Simulation summary

Li5 O1 P1 (#12) by r2SCAN+rVV10 => formation energy per atom -1.28 eV atom⁻¹
Na1 Ni1 O4 Os1 (#13) by r2SCAN+U => formation energy per atom -1.37 eV atom⁻¹
AgClF (Pmmn) by r2SCAN+rVV10 => formation energy per atom -0.92 eV atom⁻¹
Y<sub>3</sub>CHSe<sub>2</sub> (#194) by r2SCAN meta-GGA => formation energy per atom -1.51 eV atom⁻¹
potassium tetrafluoromanganate(III) (#15) by r2SCAN meta-GGA => formation energy per atom -2.99 eV atom⁻¹
As7 Cs1 K2 (#146) by r2SCAN meta-GGA => formation energy per atom -0.43 eV atom⁻¹
Ba3 H3 O1 (#162) by r2SCAN+rVV10 => formation energy per atom -1.15 eV atom⁻¹
K3PdP2I (Cmmm) by r2SCAN+rVV10 => formation energy per atom -0.88 eV atom⁻¹
Cd2 Pt1 Sc1 (#63) by r2SCAN meta-GGA => formation energy per atom -0.61 eV atom⁻¹
Cr1 F4 K2 Mo1 O2 (#12) by DFT (PBE) => formation energy per atom -2.21 eV atom⁻¹
Cl1 O3 Re1 (#12), non-spin-polarized by r2SCAN+rVV10 => formation energy per atom -1.43 eV atom⁻¹
Co1 Cs1 F7 Ni1 (#99) by r2SCAN+U => formation energy per atom -2.22 eV atom⁻¹
P2 V4 Y1 (#136) by r2SCAN meta-GGA => formation energy per atom -0.84 eV atom⁻¹
Fe1 Hg1 I4 (#82) by r2SCAN+U+rVV10 => formation energy per atom -0.36 eV atom⁻¹
Ge1 Mn4 P3 Sr2 (#12) by r2SCAN meta-GGA => formation energy per atom -0.86 eV atom⁻¹
Ti2SnS5 (P21/m) by r2SCAN+rVV10 => formation energy per atom -1.23 eV atom⁻¹